SrPdIn4 (Cmcm) by r²SCAN+SOC → near-Fermi-level density of states (DOS, window half-width ≈ 0.4 eV) 0.366 states/eV per atom
Mo2RhNi (Pmmm), (110) surface, 4.4 Å film by HISS → theoretical energy band gap 0.00 eV
Mg2Y3Au3In (Amm2, no. 38) by PET-OMat-S (machine-learned potential) → lowest zone-center optical phonon frequency (negative if imaginary) 62.21 cm⁻¹
LaNiCuGa (11-20) surface (R3m, no. 160), 4.2 Å thick by r2SCAN → E_vac − EF 3.76 eV
W3MoC4 (100) surface (Imm2, no. 44), 5.8 Å thick by MVS → near-Fermi-level density of states (DOS, window half-width ≈ 0.2 eV) 0.501 states/eV per atom
Ag3CuAl2, (110)-oriented film, ~9 Å thick, indexed on the ordered crystal's axes, outermost Ag replaced by Ir by HSE06 → E_vac − EF 4.66 eV
CaNbO3 (100) surface (Pnma, no. 62), 11.3 Å thick by HSE06 (remark: doubtful: it includes the strain energy of another functional's geometry) → specific surface energy 1.28 J m⁻²
Hf3Co2Cu (110) surface (P4/mmm, no. 123), 6.7 Å thick by HSE06 → near-Fermi-level density of states (DOS, window half-width ≈ 0.2 eV) 0.456 states/eV per atom
ScHfPt4In2 (P-6m2, no. 187), neutral missing Sc atom (v_{Sc}), supercell of 32 atoms by r2SCAN → average outward displacement of the defect's nearest neighbors -0.026 angstrom, largest displacement magnitude among host-lattice atoms 0.153 angstrom
TiV2Ir (F-43m) by PBEsol → near-Fermi-level density of states (DOS, window half-width ≈ 0.2 eV) 0.714 states/eV per atom, average electron speed at the Fermi level 3.808 10⁵ m/s, Voigt–Reuss–Hill shear modulus 88.43 GPa, E_VRH 235.3 GPa, single-crystal elastic constant C11 384.5 GPa, single-crystal elastic constant C12 155.1 GPa
Sr2YCu3O6 (P4/mmm, no. 123) by PBEsol → formation energy from the elements -1.97 eV per atom
Hf2Ti3C4 (C2/m, no. 12), C-site O (O_{C}) (next to 1 Hf and 5 Ti), substitution level 1/12 by PBEsol → near-Fermi-level density of states (DOS, window half-width ≈ 0.4 eV) 0.309 states/eV per atom